Simulation summary

Calculations on the oxygen vacancy near the interface between amorphous Al2O3 and ZnO(11-20) (2.3 Å into the ZnO from interface 1, total charge 0, reaction: the O vacancy + H2 → 2 H on its cations) with r2SCAN+rVV10 (remark: one path at one site in one model; not checked against measurements) yield a relative energy of the initial state (zero: separated neutral site and H2 gas molecule) of 1.61 eV and a final-state energy, EFS, with the bare neutral site and H2 in the gas phase as the energy zero of 0.49 eV.
With RPBE, we obtain for an O vacancy near the interface of SiO2 on GaN(1-100) (0.7 Å into the amorphous SiO2 from interface 1, total charge 0, reaction: the O vacancy + H2 → 2 H on its cations) (remark: one path at one site in one model; an end point may not be fully relaxed; not checked against measurements) a relative energy of the initial state (zero: separated neutral site and H2 gas molecule) of 0.62 eV.
Calculations on a normal Si-N bond in the near-interface region of Si3N4 on the polar faces of Al0.25Ga0.75N (1.1 Å into the amorphous Si3N4 from interface 2, the N face, (000-1), of Al0.25Ga0.75N against Si3N4, total charge 0, reaction: Si-N + H2 → Si-H + H-N) with DFT-r2SCAN (remark: one path at one site in one model; the bonds that change differ from those named; not checked against measurements) yield a relative energy of the initial state (zero: separated neutral site and H2 gas molecule) of 0.14 eV, a ΔETS vs. neutral site + H2(g) of 2.50 eV and a final-state energy, EFS, with the bare neutral site and H2 in the gas phase as the energy zero of 0.32 eV.
Calculations on a regular Hf-O bond near the interface of crystalline monoclinic HfO2(001) on amorphous SiO2 (0.1 Å into the monoclinic HfO2 from interface 2, total charge 0, reaction: among the atoms of Hf-O + H2, a step that breaks Si-O and H-H and forms Si-H, Si-O and O-H) with HISS (remark: one path at one site in one model; not checked against measurements) yield a relative energy of the initial state (zero: separated neutral site and H2 gas molecule) of 0.03 eV and a final-state energy, EFS, with the bare neutral site and H2 in the gas phase as the energy zero of 1.36 eV.
With DFT-HSE06, we obtain for a normal Ge-O bond close to the Ge(001)/Al2O3 interface (0.1 Å into the amorphous Al2O3 from interface 1, the upper (001) face of Ge against Al2O3, total charge 0, reaction: Ge-O + H2 → Ge-H + H-O) (remark: one path at one site in one model; not checked against measurements) a relative energy of the initial state (zero: separated neutral site and H2 gas molecule) of 0.17 eV, a ΔETS vs. neutral site + H2(g) of 0.83 eV and a final-state energy, EFS, with the bare neutral site and H2 in the gas phase as the energy zero of 0.19 eV.
Calculations on O vacancy in the vicinity of the a-SiO2/a-Y2O3 interface (0.7 Å into the amorphous Y2O3 from interface 1, total charge 0, reaction: the O vacancy + H2 → 2 H on its cations) with DFT-r2SCAN (remark: one path at one site in one model; the H2 is bound to the site; the start is hardly a minimum; not checked against measurements) yield a relative energy of the initial state (zero: separated neutral site and H2 gas molecule) of 0.79 eV.
Calculations on oxygen vacancy near the HfSiO4/Si(001) interface (2.7 Å into the amorphous HfSiO4 from interface 1, the upper (001) face of Si against HfSiO4, total charge 0, reaction: the O vacancy + H2 → 2 H on its cations) with DFT-HSE06 (remark: one path at one site in one model; an end point may not be fully relaxed; not checked against measurements) yield a relative energy of the initial state (zero: separated neutral site and H2 gas molecule) of 0.20 eV.
With RPBE, we obtain for a near-interfacial V_O center in the SiO2 (amorphous)/β-Ga2O3(-201) stack (5.1 Å into the amorphous SiO2 from interface 1, total charge 0, reaction: Si-Si + H2 → Si-H + H-Si) (remark: one path at one site in one model; the reactants have a lower arrangement; not checked against measurements) a relative energy of the initial state (zero: separated neutral site and H2 gas molecule) of 0.91 eV.
Calculations on a near-interface Al-O bond (regular, non-defective) in the Al2O3/InAs(001) stack with the In-terminated substrate (2.4 Å into the amorphous Al2O3 from interface 1, the upper cation-terminated (001) face of InAs against Al2O3, total charge 0, reaction: among the atoms of Al-O + H2, a step that breaks O-Al, O-Al, Al-O, Al-O, Al-O, Al-O and H-H and forms In-H, Al-O, Al-O, O-Al and O-H) with r2SCAN+rVV10 (remark: one path at one site in one model; not checked against measurements) yield a relative energy of the initial state (zero: separated neutral site and H2 gas molecule) of 0.33 eV and a final-state energy, EFS, with the bare neutral site and H2 in the gas phase as the energy zero of 0.48 eV.
Calculations on a regular Zr-O bond near the interface of crystalline monoclinic ZrO2(001) on amorphous SiO2 (0.3 Å into the monoclinic ZrO2 from interface 1, total charge 0, reaction: Zr-O + H2 → Zr-H + H-O) with RPBE (remark: one path at one site in one model; not checked against measurements) yield a relative energy of the initial state (zero: separated neutral site and H2 gas molecule) of 0.33 eV, a ΔETS vs. neutral site + H2(g) of 2.00 eV and a final-state energy, EFS, with the bare neutral site and H2 in the gas phase as the energy zero of 1.43 eV.